Simulation summary

When Y3ZnSn2 (Pnma) is calculated with r²SCAN, the mean atoms-in-molecules (AIM) charge on Y is 1.53 e, the mean atoms-in-molecules (AIM) charge on Zn is -0.90 e and the mean atoms-in-molecules (AIM) charge on Sn is -1.84 e.
We ran r²SCAN on MoCo2Zn2 (Cmmm) and found that its mean atoms-in-molecules (AIM) charge on Mo is 0.43 e, its mean atoms-in-molecules (AIM) charge on Co is -0.27 e and its mean atoms-in-molecules (AIM) charge on Zn is 0.06 e.
We ran r²SCAN on Ba3SnSb2O9 (P-3m1) and found that its mean atoms-in-molecules (AIM) charge on Ba is 1.60 e, its mean atoms-in-molecules (AIM) charge on Sn is 2.42 e, its mean atoms-in-molecules (AIM) charge on Sb is 2.50 e and its mean atoms-in-molecules (AIM) charge on O is -1.36 e.
We ran r²SCAN+rVV10 on Ti2AsSe6 (C2/m) and found that its mean atoms-in-molecules (AIM) charge on Ti is 1.71 e, its mean atoms-in-molecules (AIM) charge on As is 0.67 e and its mean atoms-in-molecules (AIM) charge on Se is -0.68 e.
We ran r²SCAN+rVV10 on ZnIn2Te2S2 (C2) and found that its mean atoms-in-molecules (AIM) charge on Zn is 0.78 e, its mean atoms-in-molecules (AIM) charge on In is 1.06 e, its mean atoms-in-molecules (AIM) charge on Te is -0.52 e and its mean atoms-in-molecules (AIM) charge on S is -0.92 e.
When marcasite-type OsP2 is calculated with r²SCAN, the mean atoms-in-molecules (AIM) charge on Os is 0.15 e and the mean atoms-in-molecules (AIM) charge on P is -0.08 e.
We ran r²SCAN on CoNiZnSn (F-43m) and found that its mean atoms-in-molecules (AIM) charge on Co is -0.16 e, its mean atoms-in-molecules (AIM) charge on Ni is -0.37 e, its mean atoms-in-molecules (AIM) charge on Zn is 0.28 e and its mean atoms-in-molecules (AIM) charge on Sn is 0.26 e.
We ran r²SCAN on HfPd9Ga2 (P4/mmm) and found that its mean atoms-in-molecules (AIM) charge on Hf is 1.87 e, its mean atoms-in-molecules (AIM) charge on Pd is -0.35 e and its mean atoms-in-molecules (AIM) charge on Ga is 0.66 e.
When cubic inverse perovskite Ca3GeO is calculated with r²SCAN, the mean atoms-in-molecules (AIM) charge on Ca is 1.36 e, the mean atoms-in-molecules (AIM) charge on Ge is -2.54 e and the mean atoms-in-molecules (AIM) charge on O is -1.55 e.
We ran r²SCAN on Hf2Ni2Ir (P4/mbm) and found that its mean atoms-in-molecules (AIM) charge on Hf is 1.69 e, its mean atoms-in-molecules (AIM) charge on Ni is -0.98 e and its mean atoms-in-molecules (AIM) charge on Ir is -1.43 e.
We ran r²SCAN+U on Rb4AgNp3O12 (Im-3m) and found that its mean atoms-in-molecules (AIM) charge on Rb is 0.86 e, its mean atoms-in-molecules (AIM) charge on Ag is 0.93 e, its mean atoms-in-molecules (AIM) charge on Np is 2.82 e and its mean atoms-in-molecules (AIM) charge on O is -1.07 e.
When C6H8ClNO2 (P-1) is calculated with r²SCAN+rVV10, the mean atoms-in-molecules (AIM) charge on C is 0.37 e, the mean atoms-in-molecules (AIM) charge on H is 0.28 e, the mean atoms-in-molecules (AIM) charge on O is -1.19 e, the mean atoms-in-molecules (AIM) charge on N is -1.36 e and the mean atoms-in-molecules (AIM) charge on Cl is -0.75 e.